| Compound | System | Method | Remark | Result |
|---|---|---|---|---|
| 1.4×10²¹ cm⁻³ Be-doped GaAlAs2 (P-4m2 host, Ga-site dopant fraction 12.5%) | chemically ordered alloy, periodic neutral impurities, r2SCAN lattice of the undoped host, spin-orbit coupling neglected | DFT-r2SCAN | the same calculation in HSE06 missed its lab check | calculated change in the band gap on doping (between the host-like band edges) 0.077 eV |
| a-InGaZnO (In:Ga:Zn = 2:1:2) | O atom (bonded to 1 In, 1 Ga and 2 Zn; 3.36 Å from the defect) at an O vacancy holding one H (charge +1; as H on metal; the missing O was bonded to 2 In and 1 Zn; nearest metals In at 2.1 Å, Zn at 2.5 Å, Zn at 2.6 Å, In at 2.7 Å and Zn at 3.2 Å) | DFT-r2SCAN | not checked against measurements; a learned potential made the glass; without the cell's charged background, about 0.2 eV higher per unit of positive charge; with the core hole its sign may differ | initial-state O 1s binding-energy shift (relative to its element's mean in the defect-free film) 0.38 eV; initial-state O 1s binding-energy shift (relative to the same atom without the defect) -0.03 eV |
| dissociation of adsorbed COOH into adsorbed CO and OH on Si-terminated ZrSi2(021) (lattice parameters c < a < b) | - | r2SCAN+rVV10//rev-vdW-DF2 | the same calculation in rev-vdW-DF2 missed its lab check; the barrier may be too low, as DFT didn't follow the whole path | activation barrier from the adsorbed reactant 0.84 eV |
| Ti interstitial in a-HfAl2O5 | charge state q = +3, electron chemical potential at midgap, average over the cells' most stable sites | r2SCAN+rVV10 on r2SCAN geometries | not checked against measurements; a learned potential made the glass; the glass settled further in some cells | solution energy (against bulk Ti) -2.96 eV; solution energy (against a free Ti atom) -7.84 eV |
| monoclinic ZrO2(010) between TiN(001) electrodes | Zr atom (bonded to 4 O at 2.02 to 2.17 Å and 1 N at 2.22 Å; 2.0 Å from the defect's centre; 2.3 Å into the monoclinic ZrO2(010) from the electrode's outer plane) at an O vacancy (2.0 Å into the monoclinic ZrO2(010) from the electrode's outer plane) in a stack | r2SCAN ΔSCF | atoms' shifts narrowly missed their lab check; one small model of the interface; the stack has a lower, rebuilt form; the stack's own moments are left out; without the defect, a final state screened by an electron from the metal, up to 1 eV under the poorly screened one; a final state screened by an electron from the metal, up to 1 eV under the poorly screened one | core-level Zr 3d binding-energy shift (relative to the same atom without the defect) -0.30 eV |
| N_O-H complex near the a-Al2O3/a-InGaZnO4 interface | distance from interface 1 into the amorphous Al2O3: 2.7 Å | DFT-r2SCAN | one site in one model; includes a wider rearrangement of the stack; an unsure charge correction; the passivant doesn't stay bonded at the defect; its depth differs with its charge; not checked against measurements | binding energy (positive if bound) relative to interstitial H 5.2 Å into the amorphous Al2O3 (Fermi level at the VBM of amorphous InGaZnO4) -0.07 eV |
| NH2/NH-terminated a-Si3N4 (4.3 NH2 nm⁻², 4.3 NH nm⁻²) | etch step (*N)2(*NH)Si(OH) + H2O(g) → (*N)(*NH)Si(OH)2 + *NH (H2O breaking the Si-N back bond (to *N), with a neighbouring group of the surface as the proton's relay), cleavage of the 1.86 Å bond of the Si initially coordinated by O at 1.64 Å and N at 1.71, 1.79 and 1.86 Å, cell area 1.16 nm² | rev-vdW-DF2//r2SCAN+rVV10 | not checked against measurements; its edge-sharing tetrahedra may be unusually reactive; one patch of a glass that a learned potential made; one site of one small amorphous model; the surface is metastable, as it has a lower form | reaction energy (from the separated reactants to the product) -1.64 eV |
| gas-phase oxidative addition Rh(hfac)(CO)2 + SiH2Cl2 → Rh(SiH2Cl)(hfac)Cl(CO)2, hfac = 1,1,1,5,5,5-hexafluoropentane-2,4-dionate | hfac: hexafluoroacetylacetonate | transition-state theory with Eckart tunneling on ωB97M-V//ωB97X-D3(BJ) | this method missed its lab check on rates; may be far slower at low pressure | log10 of the reaction probability per collision (100 °C, high-pressure limit) -18.9; log10 of the reaction probability per collision (200 °C, high-pressure limit) -16.2; log10 of the reaction probability per collision (300 °C, high-pressure limit) -14.4; log10 of the reaction probability per collision (400 °C, high-pressure limit) -13.1 |